## CaHg₂ (#191), (112̄0)-oriented surface, 7.3 Å slab
BLYP results
remark: doubtful
density of states within about 0.2 eV of the Fermi level: 0.729 states/eV per atom

## HfS₂Se₂V (#6), two-dimensional structure, 1 monolayer
HSE06+D3(BJ) results
remark: doubtful: the cells may be in different spin or electronic states, so their differences needn't come from the stated change
density of states within about 0.2 eV of the Fermi level: 0.147 states/eV per atom
spin polarisation near the Fermi level: 40.92 %
largest spin moment on one atom: 1.456 μB

## Ag₃Te (#139), (100)-oriented surface, 6.4 Å slab
EV93 results
density of states within about 0.2 eV of the Fermi level: 0.194 states/eV per atom

## BaCo₂Ga₅ (#71), (100)-oriented surface, 8.1 Å slab
HSE results
remark: doubtful
density of states within about 0.2 eV of the Fermi level: 0.448 states/eV per atom

## P₃W₂ (#12), (100)-oriented surface, 10.4 Å slab
r2SCAN+D3(BJ)-ATM+SOC results
density of states within about 0.2 eV of the Fermi level: 0.385 states/eV per atom

## Ta8Co (I4/mmm), (110) surface, 6.8 Å film
optB88-vdW results
density of states within about 0.2 eV of the Fermi level: 1.150 states/eV per atom

## Br₆Cu₂Mo (#148)
rVV10 results
density of states within about 0.2 eV of the Fermi level: 0.530 states/eV per atom
spin polarisation near the Fermi level: 97.86 %
shear modulus (Hill average): 8.11 GPa
Young's modulus (Hill average): 21.80 GPa
elastic constant C11: 44.84 GPa
elastic constant C12: 26.55 GPa

## CaPt2Ga2 (I4/mmm)
GGA-PBEsol results
density of states within about 0.2 eV of the Fermi level: 0.430 states/eV per atom
shear modulus (Hill average): 20.85 GPa
Young's modulus (Hill average): 58.82 GPa
elastic constant C11: 116.0 GPa
elastic constant C12: 95.68 GPa
elastic constant C13: 108.8 GPa

## Au₂Ca₂Cu (#71), (100)-oriented surface, 8.4 Å slab
TM results
remark: doubtful
density of states within about 0.2 eV of the Fermi level: 0.418 states/eV per atom

## AuMoZr₂ (#123), (110)-oriented surface, 7.2 Å slab
HSE03+SOC results
density of states within about 0.2 eV of the Fermi level: 0.770 states/eV per atom

## CaLa₂P, film, in (112̄0) orientation,, with a thickness of about 8 Å, orientation given in the ordered crystal's own axes
r²SCAN results
density of states within about 0.2 eV of the Fermi level: 1.174 states/eV per atom

## GeMn₃ (#194), (101̄1)-oriented surface, 15.0 Å slab
HSE results
density of states within about 0.2 eV of the Fermi level: 0.373 states/eV per atom
spin polarisation near the Fermi level: -16.39 %
largest spin moment on one atom: 3.850 μB

## Cu₂Sc₃ (#123), (101)-oriented surface, 12.6 Å slab
HSE results
density of states within about 0.2 eV of the Fermi level: 0.616 states/eV per atom

## UBi₂ (uranium dibismuthide) (#129), (101)-oriented surface, 7.9 Å slab
GGA-PBEsol results
remark: not the ground state; doubtful
density of states within about 0.2 eV of the Fermi level: 2.730 states/eV per atom
spin polarisation near the Fermi level: 7.69 %
largest spin moment on one atom: 2.375 μB

## CaMgYZn (#216)
r²SCAN results
density of states within about 0.2 eV of the Fermi level: 0.628 states/eV per atom
mean Fermi velocity: 5.032 10⁵ m/s

## Al₄IrNiRh₂ (#166), (101̄0)-oriented surface, 4.8 Å slab
r2SCAN+rVV10 results
density of states within about 0.2 eV of the Fermi level: 0.474 states/eV per atom

## TaGa2Al, (100) film, about 11 Å thick ({110} on the underlying tetragonal axes), with Cd for the outermost Al
r²SCAN results
density of states within about 0.2 eV of the Fermi level: 0.446 states/eV per atom

## Al₂C₂NbZr₃ (#156), (112̄0)-oriented surface, 8.1 Å slab
r²SCAN results
density of states within about 0.2 eV of the Fermi level: 0.558 states/eV per atom

## PtAg3Zn4 (P4/mmm), (110) surface, 4.1 Å film
r²SCAN results
remark: doubtful
density of states within about 0.2 eV of the Fermi level: 0.364 states/eV per atom

## AgAu₃ (#194)
r2SCAN+rVV10 results
density of states within about 0.2 eV of the Fermi level: 0.307 states/eV per atom

## FeRh₄Si₂ (#166)
HSE results
density of states within about 0.2 eV of the Fermi level: 0.231 states/eV per atom
spin polarisation near the Fermi level: -17.08 %
largest spin moment on one atom: 3.570 μB

## PdPtScZr (#216), (110)-oriented surface, 4.6 Å slab
WC results
density of states within about 0.2 eV of the Fermi level: 0.853 states/eV per atom

## Ni₃Si₄Ti₂ (#164)
GGA-PBEsol results
density of states within about 0.2 eV of the Fermi level: 0.438 states/eV per atom
shear modulus (Hill average): 70.75 GPa
Young's modulus (Hill average): 184.0 GPa
elastic constant C11: 261.0 GPa
elastic constant C12: 93.09 GPa
elastic constant C13: 108.4 GPa

## YMn2PN (Cmcm), (100) surface, 5.4 Å film
GGA-PBEsol results
density of states within about 0.2 eV of the Fermi level: 0.613 states/eV per atom
spin polarisation near the Fermi level: -11.74 %
largest spin moment on one atom: 1.760 μB

## CaMn2NP (Cmcm), (100) surface, 7.1 Å film
GGA-PBEsol results
density of states within about 0.2 eV of the Fermi level: 0.648 states/eV per atom
largest spin moment on one atom: 1.920 μB

## Mo₂Nb₃W, film, in (010) orientation,, approximately 8 Å in thickness, {100}-oriented with respect to the parent tetragonal axes
SOGGA results
density of states within about 0.2 eV of the Fermi level: 1.048 states/eV per atom

## Mg₅Sn₂ (#72), (110)-oriented surface, 13.1 Å slab
r2SCAN+rVV10 results
density of states within about 0.2 eV of the Fermi level: 0.308 states/eV per atom

## CaSe₆Sn₄, film, in (100) orientation,, with a thickness of about 9 Å, orientation given in the ordered crystal's own axes
BEEF-vdW results
density of states within about 0.2 eV of the Fermi level: 0.415 states/eV per atom

## GeNTi₂ (#166), (112̄0)-oriented surface, 9.0 Å slab
vdW-DF2 results
density of states within about 0.2 eV of the Fermi level: 0.788 states/eV per atom

## MgNNi (#123), (110)-oriented surface, 6.6 Å slab
DFT-LDA results
density of states within about 0.2 eV of the Fermi level: 0.552 states/eV per atom
spin polarisation near the Fermi level: -5.13 %
largest spin moment on one atom: 0.293 μB

## MoTa₃W₂ (#156)
rev-vdW-DF2 results
density of states within about 0.2 eV of the Fermi level: 0.824 states/eV per atom

## FeNi (#129), (100)-oriented surface, 3.7 Å slab
GGA-PBEsol results
density of states within about 0.2 eV of the Fermi level: 1.277 states/eV per atom
largest spin moment on one atom: 2.734 μB